Computed values

- Sc4PtNi3 (No. 166): MACE-MPA-0 (machine-learned potential) shear modulus (Hill average) 45.66 GPa, Young's modulus (Hill average) 121.0 GPa, elastic constant C11 173.3 GPa, elastic constant C12 84.78 GPa, elastic constant C13 86.06 GPa, elastic constant C33 175.5 GPa
- AgGa3Al (No. 186): PET-MAD-S 1.6 (machine-learned potential) shear modulus (Hill average) 11.05 GPa, Young's modulus (Hill average) 31.50 GPa, elastic constant C11 84.68 GPa, elastic constant C12 60.79 GPa, elastic constant C13 62.41 GPa, elastic constant C33 93.99 GPa
- Y5TiN6 (No. 12): PET-MAD-S 1.6 (machine-learned potential) shear modulus (Hill average) 125.6 GPa, Young's modulus (Hill average) 298.9 GPa, Poisson's ratio (Hill average) 0.190, longitudinal speed of sound in a polycrystal 7.537 km/s, transverse speed of sound in a polycrystal 4.662 km/s, elastic Debye temperature 638.1 K
- Cu2CdSiS3Se (No. 8): PET-OMat-S (machine-learned potential) shear modulus (Hill average) 27.69 GPa, Young's modulus (Hill average) 73.41 GPa, Poisson's ratio (Hill average) 0.326, longitudinal speed of sound in a polycrystal 4.865 km/s, transverse speed of sound in a polycrystal 2.474 km/s, elastic Debye temperature 302.6 K
- TlGaO2 (No. 46): MACE-MPA-0 (machine-learned potential) shear modulus (Hill average) 18.61 GPa, Young's modulus (Hill average) 50.85 GPa, Poisson's ratio (Hill average) 0.366, longitudinal speed of sound in a polycrystal 3.393 km/s, transverse speed of sound in a polycrystal 1.560 km/s, elastic Debye temperature 205.1 K
- Rb2LiCoCl6 (P-3m1): GGA-PBEsol shear modulus (Hill average) 6.88 GPa, Young's modulus (Hill average) 17.63 GPa, elastic constant C11 31.60 GPa, elastic constant C12 9.35 GPa, elastic constant C13 1.58 GPa
- TiV2Si6 (No. 21): SevenNet-l3i5 (machine-learned potential) shear modulus (Hill average) 64.38 GPa, Young's modulus (Hill average) 170.6 GPa, Poisson's ratio (Hill average) 0.325, longitudinal speed of sound in a polycrystal 7.456 km/s, transverse speed of sound in a polycrystal 3.800 km/s, elastic Debye temperature 536.8 K
- LaPSe (No. 62): GGA-PBEsol shear modulus (Hill average) 46.79 GPa, Young's modulus (Hill average) 117.2 GPa, Poisson's ratio (Hill average) 0.252, longitudinal speed of sound in a polycrystal 4.881 km/s, transverse speed of sound in a polycrystal 2.810 km/s, elastic Debye temperature 325.5 K
- MgGa2SeSTe2 (P1): MACE-MPA-0 (machine-learned potential) shear modulus (Hill average) 16.75 GPa, Young's modulus (Hill average) 42.71 GPa, highest zone-centre vibration of the computed cell 300.0 cm⁻¹, energy of mixing from MgGa2Se2Te2 and MgGa2S2Te2 in the P1 structure -0.096 meV/atom, Poisson's ratio (Hill average) 0.275, longitudinal speed of sound in a polycrystal 3.533 km/s
- FePtNi4 (P2/m): PET-OMat-S (machine-learned potential) shear modulus (Hill average) 94.35 GPa, Young's modulus (Hill average) 215.8 GPa, Poisson's ratio (Hill average) 0.144, longitudinal speed of sound in a polycrystal 4.467 km/s, transverse speed of sound in a polycrystal 2.881 km/s, elastic Debye temperature 413.3 K
- RuFeIr3 (No. 12): PET-OMat-S (machine-learned potential) shear modulus (Hill average) 138.3 GPa, Young's modulus (Hill average) 299.7 GPa, Poisson's ratio (Hill average) 0.083, longitudinal speed of sound in a polycrystal 4.157 km/s, transverse speed of sound in a polycrystal 2.802 km/s, elastic Debye temperature 379.4 K
- H4NF (No. 215): GGA-PBEsol shear modulus (Hill average) 26.52 GPa, Young's modulus (Hill average) 69.17 GPa, elastic constant C44 24.63 GPa, transverse speed of sound in a polycrystal 3.795 km/s, elastic Debye temperature 712.5 K
- MgTiIrGa (No. 216): MACE-MPA-0+D3(BJ) (machine-learned potential) shear modulus (Hill average) 66.99 GPa, Young's modulus (Hill average) 180.2 GPa, elastic constant C11 230.4 GPa, elastic constant C12 175.2 GPa, elastic constant C44 119.4 GPa, Poisson's ratio (Hill average) 0.345
- Sr3BiS4 (No. 139): MACE-MPA-0 (machine-learned potential) shear modulus (Hill average) 24.36 GPa, Young's modulus (Hill average) 62.87 GPa, elastic constant C11 104.7 GPa, elastic constant C12 23.96 GPa, elastic constant C13 21.73 GPa, elastic constant C33 105.8 GPa
- Sr2VInAl2S8 (P-42m): r2SCAN meta-GGA shear modulus (Hill average) 19.51 GPa, Young's modulus (Hill average) 49.83 GPa, largest spin moment on one atom 1.805 μB, energy of mixing from SrVAlS4 and SrInAlS4 in the P4/nbm structure 3.971 meV/atom, Poisson's ratio (Hill average) 0.277, longitudinal speed of sound in a polycrystal 4.511 km/s
- Sn2PbGeSeTe3 (No. 6): PET-MAD-S 1.6 (machine-learned potential) shear modulus (Hill average) 15.82 GPa, Young's modulus (Hill average) 40.34 GPa, highest zone-centre vibration of the computed cell 160.8 cm⁻¹, energy of mixing from Sn2Ge2SeTe3 and Sn2Pb2SeTe3 in the R3m structure 9.968 meV/atom, Poisson's ratio (Hill average) 0.275, longitudinal speed of sound in a polycrystal 2.821 km/s
- Ru2In3Pb (Fmmm): PET-OMAD-S (machine-learned potential) shear modulus (Hill average) 51.20 GPa, Young's modulus (Hill average) 131.8 GPa, highest zone-centre vibration of the computed cell 244.1 cm⁻¹, Poisson's ratio (Hill average) 0.287, longitudinal speed of sound in a polycrystal 4.193 km/s, transverse speed of sound in a polycrystal 2.291 km/s
- Y2Sb (P4/nmm): PET-MAD-S 1.6 (machine-learned potential) shear modulus (Hill average) 34.51 GPa, Young's modulus (Hill average) 86.68 GPa, elastic constant C11 92.81 GPa, elastic constant C12 43.57 GPa, elastic constant C13 29.62 GPa, elastic constant C33 146.0 GPa
- RhAsSe (No. 198): PET-OMAD-S (machine-learned potential) shear modulus (Hill average) 76.59 GPa, Young's modulus (Hill average) 193.2 GPa, elastic constant C11 267.6 GPa, elastic constant C12 68.85 GPa, elastic constant C44 64.27 GPa, Poisson's ratio (Hill average) 0.262
- Cd2HgSSe2 (No. 156): DFT-LDA shear modulus (Hill average) 16.10 GPa, Young's modulus (Hill average) 44.25 GPa, elastic constant C11 85.43 GPa, elastic constant C12 47.91 GPa, elastic constant C13 42.83 GPa, elastic constant C33 91.13 GPa
- TaV3Pt4 (No. 42): SevenNet-0 (machine-learned potential) shear modulus (Hill average) 28.73 GPa, Young's modulus (Hill average) 82.60 GPa, highest zone-centre vibration of the computed cell 212.4 cm⁻¹, energy of mixing from VPt and TaPt in the Pmma structure -32.83 meV/atom, Poisson's ratio (Hill average) 0.438, longitudinal speed of sound in a polycrystal 4.117 km/s
- NaLi2Rh3S6 (No. 148): rev-vdW-DF2 shear modulus (Hill average) 38.20 GPa, Young's modulus (Hill average) 97.71 GPa, Poisson's ratio (Hill average) 0.279, longitudinal speed of sound in a polycrystal 5.249 km/s, transverse speed of sound in a polycrystal 2.906 km/s, elastic Debye temperature 378.9 K
- RhNiSi3Ge (Pm): MACE-MPA-0 (machine-learned potential) shear modulus (Hill average) 28.31 GPa, Young's modulus (Hill average) 79.76 GPa, highest zone-centre vibration of the computed cell 327.8 cm⁻¹, energy of mixing from RhNiSi4 and RhNiGe4 in the R-3m structure 15.87 meV/atom, Poisson's ratio (Hill average) 0.409, longitudinal speed of sound in a polycrystal 5.599 km/s
- CaPtAl2 (No. 160): PET-MAD-S 1.6 (machine-learned potential) shear modulus (Hill average) 39.65 GPa, Young's modulus (Hill average) 99.80 GPa, elastic constant C11 159.5 GPa, elastic constant C12 61.82 GPa, elastic constant C13 29.27 GPa, elastic constant C33 93.51 GPa
- ordered Zr0.4Ti0.6O (No. 12): MACE-MPA-0 (machine-learned potential) shear modulus (Hill average) 72.19 GPa, Young's modulus (Hill average) 189.2 GPa, highest zone-centre vibration of the computed cell 484.5 cm⁻¹, energy of mixing from TiO and ZrO in the C2/m structure 13.11 meV/atom, Poisson's ratio (Hill average) 0.311, longitudinal speed of sound in a polycrystal 6.895 km/s
- Mn3Fe3Ni4 (No. 123): PET-OMat-S (machine-learned potential) shear modulus (Hill average) 84.77 GPa, Young's modulus (Hill average) 201.4 GPa, elastic constant C11 247.3 GPa, elastic constant C12 -30.67 GPa, elastic constant C13 87.81 GPa, elastic constant C33 203.7 GPa
- ordered Hf0.5Ti0.5As0.5P0.5 (No. 187): PET-OMat-S (machine-learned potential) shear modulus (Hill average) 85.07 GPa, Young's modulus (Hill average) 209.8 GPa, elastic constant C11 211.0 GPa, elastic constant C12 75.10 GPa, elastic constant C13 94.18 GPa, elastic constant C33 234.9 GPa
- HgS (No. 5): rVV10 shear modulus (Hill average) 13.29 GPa, Young's modulus (Hill average) 33.83 GPa, Poisson's ratio (Hill average) 0.273
- ordered Sn0.5Ge0.5Se2 (No. 1): PET-OMat-S+D3(BJ) (machine-learned potential) shear modulus (Hill average) 7.91 GPa, Young's modulus (Hill average) 20.46 GPa, highest zone-centre vibration of the computed cell 299.1 cm⁻¹, Poisson's ratio (Hill average) 0.293, longitudinal speed of sound in a polycrystal 2.462 km/s, transverse speed of sound in a polycrystal 1.332 km/s
- ordered Ga0.2Al0.8As0.4Sb0.6 (No. 119): PET-OMat-S+D3(BJ) (machine-learned potential) shear modulus (Hill average) 31.70 GPa, Young's modulus (Hill average) 80.71 GPa, elastic constant C11 108.7 GPa, elastic constant C12 25.34 GPa, elastic constant C13 44.65 GPa, elastic constant C33 86.41 GPa
- Ta5W4Cu (P4/mmm): PET-OMAD-S (machine-learned potential) shear modulus (Hill average) 64.66 GPa, Young's modulus (Hill average) 176.6 GPa, elastic constant C11 301.2 GPa, elastic constant C12 189.1 GPa, elastic constant C13 170.7 GPa, elastic constant C33 302.8 GPa
- ordered Ga0.875Al0.125P0.5As0.5 (No. 156): MACE-MPA-0+D3(BJ) (machine-learned potential) shear modulus (Hill average) 38.10 GPa, Young's modulus (Hill average) 99.15 GPa, elastic constant C11 132.6 GPa, elastic constant C12 62.37 GPa, elastic constant C13 45.27 GPa, elastic constant C33 179.6 GPa